crystal & case & functional & remark & E_a,overall (largest rise from any state to a later one, incl. desorption) [eV] \\
\hline
α-AlF3(11-20) & ligand transfer F* + SiHCl(CH3)2 → Cl* + SiHF(CH3)2, which hands Cl to a top Al atom (originally bonded to 5 F), 1.39 nm² cell & r2SCAN+rVV10 & this method missed its lab check on barriers; a lower path may exist; a more strongly bound state lies off this path; the ligand ends on another atom & 0.93 \\